a-SiO2 with 1.4 free OH/nm², ligand transfer O* + CF4 → O-CF3* + F*, which hands F to a top Si atom (originally bonded to 4 O), 1.45 nm² cell by r²SCAN+rVV10 (remark: one patch of a glass that a learned potential made; the site is in a strained three-membered ring; the surface is metastable, as it has a lower form) -> Bader charge of the reacting Si atom at the transition state 3.36 e, Bader charge of the reacting O atom at the transition state -1.30 e, Bader charge of the reacting C atom at the transition state 2.53 e, Bader charge of the reacting F atom at the transition state -0.75 e